Within r2SCAN meta-GGA, SnV2O7 (space group Pa-3) is found to have an electron self-trapping energy of 0.34 eV, a depth of the self-trapped electron's level of 1.02 eV and a depth of the level of an electron self-trapped on V of 1.02 eV. Within r2SCAN meta-GGA, Pb3HfO8 (space group Cmmm) (remark: no self-trapped carrier was found) is found to have an electron self-trapping energy of 0.00 eV. Within r2SCAN meta-GGA, TiO2(B) (space group C2/m) is found to have an electron self-trapping energy of 0.12 eV, a depth of the self-trapped electron's level of 0.62 eV and a depth of the level of an electron self-trapped on Ti of 0.62 eV. Ca2Bi2O7 (space group C2/c) was studied in r2SCAN meta-GGA (remark: no self-trapped carrier was found), where its electron self-trapping energy equals 0.00 eV.